HSE run on LiCdF4 (P-1) finished: calculated direct band gap = 2.87 eV
r²SCAN run on Ga6Al7 (C2/m) finished: Al–Al nearest-neighbor distance = 2.68 Å, nearest-neighbour Ga–Al distance = 2.70 Å, Ga–Ga nearest-neighbor distance = 2.73 Å
HSE run on YLa4Sb5 (I4/m) finished: calculated band gap Eg = 0.0 eV
r²SCAN run on Sr2AuGa4Ge3 (P-4m2) finished: Sr-4d N(EF) per eV per Sr atom = 0.26, Au-5d N(EF) per eV per Au atom = 0.083, Ga-4s N(EF) per eV per Ga atom = 0.094, Ga-4p N(EF) per eV per Ga atom = 0.27, Ge-4s N(EF) per eV per Ge atom = 0.068, Ge-4p N(EF) per eV per Ge atom = 0.19